Relaxed structures from a DFT study of the gas-phase protolysis HfI4 + (CH3)3CNH2 → Hf((CH3)3CNH)I3 + HI

They can include metastable forms and fragments. Learned potentials proposed many of the starting structures.

A free molecule (4 C, 10 H, 1 Hf, 3 I and 1 N atoms, singlet), relaxed in ωB97X-D3(BJ):
19
pbc="F F F"
Hf -1.625 -2 -0.089
C 1.72 0.266 -0.724
H 2.48 0.926 -0.277
H 1.679 0.476 -1.805
H 2.038 -0.779 -0.589
C 0.348 0.494 -0.076
C -0.105 1.946 -0.265
H -1.099 2.1 0.183
H -0.165 2.201 -1.336
H 0.605 2.642 0.21
C 0.409 0.154 1.416
H 0.694 -0.901 1.571
H 1.164 0.773 1.923
H -0.561 0.336 1.903
N -0.635 -0.404 -0.711
H -0.775 -0.157 -1.688
I 0.112 -3.893 0.657
I -3.282 -1.381 1.919
I -3.003 -2.799 -2.223

The reactants' complex (4 C, 11 H, 1 Hf, 4 I and 1 N atoms, singlet), relaxed in ωB97X-D3(BJ):
21
pbc="F F F"
Hf -1.067 -2.441 0.08
I -2.563 -4.655 -0.001
I -2.417 -1.518 2.266
I 1.272 -3.333 0.947
I -0.903 -2.351 -2.643
C 1.428 0.266 -0.94
H 1.14 0.317 -2.001
H 1.7 -0.774 -0.71
H 2.322 0.891 -0.795
C 0.303 0.767 -0.035
C -0.056 2.215 -0.389
H -0.884 2.583 0.238
H 0.81 2.874 -0.226
H -0.354 2.303 -1.447
C 0.686 0.664 1.44
H -0.135 1.002 2.091
H 1.565 1.296 1.636
H 0.941 -0.368 1.722
N -0.92 -0.083 -0.274
H -1.192 0.042 -1.248
H -1.675 0.302 0.29
